Calculated properties

TiSi (Cmmm, #65); DFT (PBEsol); density of states within about 0.2 eV of the Fermi level: 0.573 states/eV per atom; mean Fermi velocity: 4.647 10⁵ m/s